| Formula | System | Theory | Result |
|---|---|---|---|
| gaseous WO2(SiH3)Cl | - | ωB97X-D3(BJ) | dipole moment 2.25 D |
| gaseous TaF4I | - | ωB97X-D3(BJ) | dipole moment 1.41 D |
| gaseous Hf(vinyl)Cl3 | - | PBE0-D3(BJ) | dipole moment 1.64 D; HOMO energy -8.49 eV; calculated HOMO-LUMO gap 6.27 eV; zero-point energy 116.9 kJ/mol; standard entropy at 298 K 419 J/(mol K); harmonic wavenumber of the strongest infrared band 402 cm-1 |
| gaseous La(acac)3 | acac: acetylacetonato | PBE0-D3(BJ) | dipole moment 0.02 D; HOMO energy -6.42 eV; calculated HOMO-LUMO gap 5.25 eV; zero-point energy 881.1 kJ/mol; standard entropy at 298 K 762 J/(mol K); harmonic wavenumber of the strongest infrared band 1648 cm-1 |
| gaseous In(NH2) | name: amidoindium | ωB97M-V without VV10//ωB97X-D3(BJ) | dipole moment 0.15 D |
| He + Be system (two neutral atoms in free space) | μ < 0 if Be is δ−, lowest-energy electronic solution found | scalar-relativistic r2SCAN | dipole moment (1.2 Å apart) -4.24 D; dipole moment (1.3 Å apart) -3.97 D; dipole moment (1.4 Å apart) -3.63 D; dipole moment (1.5 Å apart) -3.24 D; dipole moment (1.6 Å apart) -2.85 D; dipole moment (1.8 Å apart) -2.09 D |
| gaseous AlCl2(OAc) | - | PBE0-D3(BJ) | dipole moment 4.61 D; HOMO energy -9.00 eV; calculated HOMO-LUMO gap 7.70 eV; zero-point energy 146.5 kJ/mol; standard entropy at 298 K 389 J/(mol K); harmonic wavenumber of the strongest infrared band 1555 cm-1 |
| gaseous Si(NHiPr)(NMe2)3 | - | PBE0-D3(BJ) | dipole moment 0.29 D; HOMO energy -5.85 eV; calculated HOMO-LUMO gap 5.59 eV; zero-point energy 946.5 kJ/mol; standard entropy at 298 K 597 J/(mol K); harmonic wavenumber of the strongest infrared band 2974 cm-1 |
| gaseous InMe(iBu) | name: isobutyl(methyl)indium | ωB97M-V without VV10//ωB97X-D3(BJ) | dipole moment 0.63 D |
| gaseous Pt(CH3)2(CO) | - | ωB97X-D3(BJ) | dipole moment 0.63 D |
| gaseous Ga(hfac)3 | hfac: hexafluoroacetylacetonato | PBE0-D3(BJ) | dipole moment 0.14 D; HOMO energy -8.46 eV; calculated HOMO-LUMO gap 5.01 eV; zero-point energy 535.0 kJ/mol; standard entropy at 298 K 949 J/(mol K); harmonic wavenumber of the strongest infrared band 1246 cm-1 |
| gaseous Ta(NtBu)(NMe2)3 | from the crystal with space group R-3, 2 formula units per primitive cell, hypothetical packing copied from the Nb analogue, an ordered model of a disordered crystal | rev-vdW-DF2 | dipole moment 1.49 D; lowest harmonic wavenumber 15 cm-1; mean Ta-N bond length 1.955 Å |
| gaseous MoCl5, the monomer of Mo2Cl10 | from the crystal with space group C2/m, 3 formula units per primitive cell | rev-vdW-DF2 | dipole moment 0.63 D; lowest harmonic wavenumber 49 cm-1 |
| gaseous Ti(N(CH3)2)3(NH2) | - | ωB97X-D3(BJ) | dipole moment 0.42 D |
| gaseous Pb(OH)4 | name: tetrahydroxolead | ωB97M-V without VV10//ωB97X-D3(BJ) | dipole moment 0.02 D |
| Si + Hg system (two neutral atoms in free space) | μ < 0 if Hg is δ−, lowest-energy electronic solution found | scalar-relativistic r2SCAN | dipole moment (0.25 Å apart) -4.16 D; dipole moment (0.3 Å apart) -5.57 D; dipole moment (0.35 Å apart) -3.09 D; dipole moment (0.4 Å apart) -1.94 D; dipole moment (0.45 Å apart) -1.03 D; dipole moment (0.5 Å apart) -0.08 D |
| an isolated pair of neutral Be and Ge atoms | lowest electronic state found, positive if the Ge end is positive | scalar-relativistic r2SCAN | dipole moment (0.8 Å apart) -0.44 D; dipole moment (0.9 Å apart) -0.45 D; dipole moment (1 Å apart) -0.47 D; dipole moment (1.1 Å apart) 0.23 D; dipole moment (1.2 Å apart) -0.27 D; dipole moment (1.3 Å apart) -0.80 D |
| gaseous C6H18SSi2 (SMILES C[Si](C)(C)S[Si](C)(C)C) | from the crystal with space group C2/c, 2 formula units per primitive cell | rev-vdW-DF2 | dipole moment 1.64 D; lowest harmonic wavenumber 50 cm-1; mean Si-S bond length 2.163 Å; mean Si-C bond length 1.879 Å |
| gaseous Cu(dmap)2 | name: bis(1-dimethylamino-2-propoxo)copper | ωB97M-V without VV10//ωB97X-D3(BJ) | dipole moment 0.24 D |
| gaseous Rh(SiH2Cl)(C2H4)(acac)Cl | acac: acetylacetonate | ωB97X-D3(BJ) | dipole moment 4.12 D |
| gaseous GaH2(OtBu) | name: (tert-butoxo)dihydridogallium | ωB97M-V without VV10//ωB97X-D3(BJ) | dipole moment 1.16 D |
| an isolated pair of neutral Cl and Nb atoms | lowest electronic state found, positive if the Nb end is positive | scalar-relativistic r2SCAN | dipole moment (2 Å apart) 1.91 D |
| gaseous TiCp(OtBu)3 | - | PBE0-D3(BJ) | dipole moment 1.54 D; HOMO energy -6.49 eV; calculated HOMO-LUMO gap 5.76 eV; zero-point energy 1212.7 kJ/mol; standard entropy at 298 K 715 J/(mol K); harmonic wavenumber of the strongest infrared band 1215 cm-1 |
| gaseous Ru(dmbd)(CO)3 | dmbd: 2,3-dimethylbutadiene | ωB97X-D3(BJ) | dipole moment 2.75 D |
| gaseous IrCl(CO)3 | - | ωB97X-D3(BJ) | dipole moment 2.78 D |
| gaseous Zr(C17H33N2Si2)(Me) (C17H33N2Si2 has SMILES CC(C)(C)[N-][Si](C)(C)c1ccc[c-]1[Si](C)(C)[N-]C(C)(C)C) | from the crystal with space group P21/c, 4 formula units per primitive cell | rev-vdW-DF2 | dipole moment 1.32 D; mean Zr-N bond length 2.113 Å; mean Zr-C bond length 2.472 Å |
| gaseous SnF2Br2 | name: dibromodifluorotin | ωB97M-V without VV10//ωB97X-D3(BJ) | dipole moment 2.08 D |
| gaseous Al(C2H5)2(acac) | acac: acetylacetonate | ωB97X-D3(BJ) | dipole moment 4.34 D |
| gaseous Hf(NEtMe)3 | name: tris(ethylmethylamido)hafnium | ωB97M-V without VV10//ωB97X-D3(BJ) | dipole moment 0.67 D |
| gaseous ZrCl2(NMe2)2 | name: dichlorobis(dimethylamido)zirconium | ωB97M-V without VV10//ωB97X-D3(BJ) | dipole moment 4.00 D |
| gaseous IrHCl4 | - | ωB97X-D3(BJ) | dipole moment 0.36 D |
| O + Pt system (two neutral atoms in free space) | μ < 0 if Pt is δ−, lowest-energy electronic solution found | scalar-relativistic r2SCAN | dipole moment (0.2 Å apart) 0.49 D; dipole moment (0.25 Å apart) 0.12 D; dipole moment (0.3 Å apart) 0.75 D; dipole moment (0.35 Å apart) 0.94 D; dipole moment (0.4 Å apart) 0.53 D; dipole moment (0.45 Å apart) -0.15 D |